DFT-PBEsol gives CaGdSeS in P4mm, tetragonal (remark: not the ground state) a D(E) averaged from about 0.2 eV below to about 0.2 eV above EF of 1.063 states/eV per atom, a spin polarisation in the vicinity of the Fermi level of -76.63 %, an isotropic shear modulus μ (Hill approximation) of 45.93 GPa, a Young's modulus (Voigt–Reuss–Hill average) of 112.9 GPa, an elastic stiffness coefficient c11 of 126.0 GPa and an elastic stiffness coefficient c12 of 67.62 GPa.
DFT-r2SCAN gives Cu₄InGaAl₂S₈ in Amm2, orthorhombic (uniaxial [100] strain of +2%, laterally clamped) a calculated minimum direct energy gap of 0.936 eV.
DFT-r2SCAN predicts that SnTe in I4₁md, tetragonal has a D(E) averaged from about 0.2 eV below to about 0.2 eV above EF of 0.344 states/eV per atom and a Fermi-surface average of vF of 3.817 10⁵ m/s.
PET-MAD-S 1.6 (machine-learned potential) gives Nb₃GaN in Cmcm, orthorhombic an isotropic shear modulus μ (Hill approximation) of 96.27 GPa, a Young's modulus (Voigt–Reuss–Hill average) of 247.7 GPa, a νH of 0.286, an aggregate compressional wave velocity VP of 6.208 km/s, a transverse elastic wave velocity in the polycrystal of 3.398 km/s and a Debye characteristic temperature from elastic data of 463.2 K.